In₀.₃₁₂₅Al₀.₅Ga₀.₁₈₇₅P/Al₀.₈₇₅In₀.₁₂₅As interface on a (001) In₀.₃₇₅Ga₀.₆₂₅P substrate by HSE06 with spin–orbit coupling -> ΔE_c (Al0.875In0.125As relative to In0.3125Al0.5Ga0.1875P) 0.0147 eV, ΔE_v (In0.3125Al0.5Ga0.1875P relative to Al0.875In0.125As) -0.377 eV, calculated bandgap of In₀.₃₁₂₅Al₀.₅Ga₀.₁₈₇₅P 2.16 eV, calculated bandgap of Al0.875In0.125As 1.80 eV